HSE06+D3(BJ) run on Sn₂ZrS₃Se₃ (P3m1), As on the S site (site 3 of 3), 1-in-12 replacement (remark: doubtful: it includes the strain energy of another functional's geometry) finished: substitutional energy = 2.07 eV
r²SCAN run on IrCo2NiGa4 (R-3m) finished: calculated band gap = 0.00 eV
r²SCAN run on Sn₃Ni₃CaBa₂Ge₆ (Fmm2) finished: density ρ = 6.626 g/cm^3, mean nearest-neighbour distance = 2.644 Å, cell parameter a = 6.485 Å, unit cell dimension b = 19.35 Å, lattice parameter c = 10.25 Å, mean interatomic distance between barium and its 17 nearest neighbouring atoms = 3.480 Å
r2SCAN+rVV10 run on ZrPdTe4 (P-3m1), Mo substituting for Zr, 1 in 4 finished: density of states within about 0.4 eV of the Fermi energy = 0.306 states/eV per atom, DOS spin polarization near EF = 7.71 %, net spin magnetic moment per cell = 2.893 μB, largest local magnetic moment (spin contribution) = 2.231 μB
r2SCAN+SOC run on PtNi₃La₂Ge₄ (C222), Al on the Ge site (site 1 of 3), 1-in-12 replacement finished: density of states within about 0.4 eV of the Fermi energy = 0.582 states/eV per atom
GGA-PBEsol run on HfZnMgO₄ (Imma) finished: calculated widest DOS gap near the Fermi level EF = 3.195 eV, calculated energy of the lowest unoccupied state relative to the highest occupied state = 3.195 eV
r2SCAN+D3(BJ) run on Ta3W2C5 (Immm), (010) surface, 8.8 Å film finished: density of states within about 0.2 eV of the Fermi energy = 0.348 states/eV per atom
WC run on LaZrNbN3 (P21/m), (010) surface, 9.9 Å film finished: E_vac − EF = 2.46 eV